r²SCAN+rVV10 run on 2×2-reconstructed GaN(0001) surface with N adatoms and H coverage, reaction SiH2Cl2(g) + H* → SiH2Cl* + HCl(g) (exchange with a surface group; the molecule's Cl atom bonds to the surface group's H atom, and the rest of the molecule stays on the surface) at a surface N adatom, 1.05 nm² slab cell (remark: the saddle covers only a later part of the step; the saddle may be that of another motion) finished: Cl-H distance at the transition state (a bond that the reaction forms) = 1.30 Å, Si-Cl distance at the transition state (a bond that the reaction breaks) = 3.76 Å, N-H distance at the transition state (a bond that the reaction breaks) = 2.52 Å, lower bound on the transition state's imaginary frequency = 255 cm-1